Simulation summary

According to PBEsol, orthorhombic HfTa3Pd2Sb6 (space group Fmm2, No. 42) has a DOS near EF (about ±0.4 eV) of 0.588 states/eV per atom, a GH of 52.36 GPa, a Hill Young's modulus EH of 139.2 GPa, a highest Gamma-point phonon wavenumber of the calculated cell of 218.8 1/cm, an energy of mixing ΔE_mix (reference states: Ta2PdSb3 and Hf2PdSb3, both in space group P-4m2) of 5.597 meV atom⁻¹ and a Voigt-Reuss-Hill Poisson ratio ν_VRH of 0.330.

According to LDA, trigonal Y3AsS2 (space group P-3m1, No. 164) has a DOS near EF (about ±0.4 eV) of 0.377 states/eV per atom.

At the PBEsol level, Hf2TiPt9 (space group P-3m1) (-0.75% biaxial strain in the (0001) plane) shows a DOS near EF (about ±0.4 eV) of 0.449 states/eV per atom, an elastic strain energy of 2.852 meV atom⁻¹ and an average in-plane stress (tensile positive) of -3.986 GPa.

According to r2SCAN, LaPt3Al2 (space group P6/mmm) (remark: doubtful) has a DOS near EF (about ±0.4 eV) of 0.399 states/eV per atom.

At the r2SCAN level, monoclinic V4PdPt (space group P2/m, No. 10) shows a DOS near EF (about ±0.4 eV) of 0.997 states/eV per atom and a highest Gamma-point phonon wavenumber of the calculated cell of 306.1 1/cm.

At the r2SCAN+SOC level, Cu4Ni2Sn3Sb3 (space group R32) shows a DOS near EF (about ±0.4 eV) of 0.385 states/eV per atom.

According to r2SCAN, cubic MgInGa4S8 (space group F-43m, No. 216) (-3% uniaxial strain along [111]) has a DOS near EF (about ±0.4 eV) of 0.176 states/eV per atom, an elastic strain energy of 5.426 meV atom⁻¹ and a σ (uniaxial, tension positive) of -2.833 GPa.

At the HSE06 level, monoclinic Y2CrN (space group C2/m, No. 12) shows a DOS near EF (about ±0.4 eV) of 0.386 states/eV per atom, a spin polarization around the Fermi energy of -2.38 % and a maximum local spin moment of 4.377 Bohr magnetons.

At the r2SCAN+rVV10 level, hexagonal ZrNi6Si4 (space group P-6m2, No. 187) (remark: doubtful: the average over energy may be far from the value at the Fermi level itself, and can even change the other way) shows a DOS near EF (about ±0.4 eV) of 0.477 states/eV per atom.

At the r2SCAN level, HfZrV2Ge2 (space group P4mm) shows a DOS near EF (about ±0.4 eV) of 0.443 states/eV per atom, a highest Gamma-point phonon wavenumber of the calculated cell of 318.9 1/cm and an energy of mixing ΔE_mix (reference states: HfVGe and ZrVGe, both in space group P4/nmm) of 1.004 meV atom⁻¹.

According to HISS, rhombohedral Ta2V3Al (space group R-3m, No. 166) has a DOS near EF (about ±0.4 eV) of 0.744 states/eV per atom.

At the LDA level, tetragonal TiCo2Ge (space group I4/mmm, No. 139) shows a DOS near EF (about ±0.4 eV) of 0.771 states/eV per atom, a spin polarization around the Fermi energy of -13.03 % and a maximum local spin moment of 0.815 Bohr magnetons.

At the r2SCAN+rVV10+SOC level, monoclinic Ti2TaMoNb2C6 (space group C2, No. 5) (-0.5% biaxial strain in the (001) plane) shows a DOS near EF (about ±0.4 eV) of 0.320 states/eV per atom, an elastic strain energy of 1.067 meV atom⁻¹ and an average in-plane stress (tensile positive) of -3.253 GPa.

According to HSE06, orthorhombic VCrPt4 (space group Pmmm, No. 47) has a DOS near EF (about ±0.4 eV) of 0.551 states/eV per atom, a spin polarization around the Fermi energy of 31.23 % and a maximum local spin moment of 3.452 Bohr magnetons.

At the HSE06 level, monoclinic Zr6ScGa2N3 (space group C2/m, No. 12) shows a DOS near EF (about ±0.4 eV) of 0.581 states/eV per atom.

According to MS1, rhombohedral Ti2Nb3Fe (space group R-3m, No. 166) has a DOS near EF (about ±0.4 eV) of 0.829 states/eV per atom.

At the r2SCAN level, monoclinic Sc4AsSb2Bi (space group P2/m, No. 10) shows a DOS near EF (about ±0.4 eV) of 0.169 states/eV per atom.

According to HISS, tetragonal HfVGa (space group P4/nmm, No. 129) has a DOS near EF (about ±0.4 eV) of 0.529 states/eV per atom.

At the r2SCAN level, BaSrCu3O5 (space group Amm2) shows a DOS near EF (about ±0.4 eV) of 0.262 states/eV per atom, a highest Gamma-point phonon wavenumber of the calculated cell of 601.3 1/cm and an energy of mixing ΔE_mix (reference states: Sr2Cu3O5 and Ba2Cu3O5, both in space group Cmmm) of 14.82 meV atom⁻¹.

According to LDA, monoclinic Sr5CaAg4Hg2 (space group C2/m, No. 12) has a DOS near EF (about ±0.4 eV) of 0.675 states/eV per atom.

At the r2SCAN level, orthorhombic RhPdZnGa (space group Cmm2, No. 35) shows a DOS near EF (about ±0.4 eV) of 0.325 states/eV per atom.

At the PBEsol level, tetragonal Ta2Ni4Al3Ge3 (space group I4/mmm, No. 139) shows a DOS near EF (about ±0.4 eV) of 0.338 states/eV per atom, a highest Gamma-point phonon wavenumber of the calculated cell of 324.3 1/cm and an energy of mixing ΔE_mix (reference states: TaNi2Al3 and TaNi2Ge3, both in space group P4/mmm) of -25.61 meV atom⁻¹.

At the SG4 level, LuGeS (space group P4/nmm) shows a DOS near EF (about ±0.4 eV) of 0.311 states/eV per atom.

According to v2-sregTM, SrCaNi2C2 (space group Fmmm) has a DOS near EF (about ±0.4 eV) of 0.439 states/eV per atom.

According to WC, trigonal ordered W0.5Mo0.5Al5 (space group P312, No. 149) has a DOS near EF (about ±0.4 eV) of 0.183 states/eV per atom.

According to r2SCAN+rVV10, trigonal V2CrS6 (space group P-31m, No. 162) has a DOS near EF (about ±0.4 eV) of 0.498 states/eV per atom, a spin polarization around the Fermi energy of 82.03 %, a highest Gamma-point phonon wavenumber of the calculated cell of 368.6 1/cm and a maximum local spin moment of 2.599 Bohr magnetons.

At the r2SCAN+SOC level, La6As2SbBi3 (space group C2/m) (at 3 GPa) shows a DOS near EF (about ±0.4 eV) of 0.185 states/eV per atom.

According to LDA, orthorhombic Fe3GaGe2 (space group Cmmm, No. 65) has a DOS near EF (about ±0.4 eV) of 0.711 states/eV per atom, a spin polarization around the Fermi energy of -52.92 % and a maximum local spin moment of 1.524 Bohr magnetons.

According to mBEEF, tetragonal HfTiTa2Ge2 (space group P4mm, No. 99) has a DOS near EF (about ±0.4 eV) of 0.471 states/eV per atom and an energy of mixing ΔE_mix (reference states: HfTaGe and TiTaGe, both in space group P4/nmm) of 9.201 meV atom⁻¹.

At the LDA level, orthorhombic ordered Zr0.5Ti1.5N (space group Imma, No. 74) (at 8 GPa) shows a DOS near EF (about ±0.4 eV) of 0.539 states/eV per atom.

At the LDA level, tetragonal Pt4Pd6LiCu (space group I4/mmm, No. 139) shows a DOS near EF (about ±0.4 eV) of 1.309 states/eV per atom.

According to r2SCAN+rVV10, cubic Ni3Ga (space group Pm-3m, No. 221) has a DOS near EF (about ±0.4 eV) of 0.651 states/eV per atom, a spin polarization around the Fermi energy of -51.05 % and a maximum local spin moment of 0.355 Bohr magnetons.